4H-silicon carbide, native C interstitial neighboring P at the C position, 4H polytype, charge +1, on the C site with 4 Si at 1.89 Å, atom: P with 1 C at 1.87 Å and 4 Si at 2.14 to 2.28 Å, part of the defect / r2SCAN ΔSCF (remark: such values missed their lab check, which had only other elements) / ΔEB(P 2p) relative to P_Si (q = +1): -2.32 eV / P 2p initial-state CLS vs. P_Si (q = +1): -2.06 eV / core-hole screening contribution to the P 2p binding-energy shift with respect to substitutional P_Si with charge +1: -0.26 eV
ZB indium phosphide, Mg at the In position, charge -1, atom: P with 1 Mg at 2.51 Å and 3 In at 2.53 Å, 2.5 Å from the defect / HSE06 ΔSCF on r2SCAN geometries (remark: such values missed their lab check, which had only other elements; one k-point can split like atoms by about 0.3 eV) / P 2p core-level shift relative to the perfect crystal: -0.61 eV